DFT results

Q: What does r2SCAN meta-GGA give for an In atom (bonded to 6 O; 2.59 Å from the defect) at interstitial H (charge +1; as a hydroxyl; nearest metals Zn at 2.2 Å, In at 2.5 Å, In at 2.6 Å, Ga at 2.6 Å and In at 2.7 Å) in InGaZnO₄ with an amorphous structure (remark: such values missed their lab check, which had only other elements; a learned potential made the glass)?
A: The ¹¹⁵In quadrupolar coupling constant C_Q is -151 MHz and the EFG asymmetry parameter η is 0.73.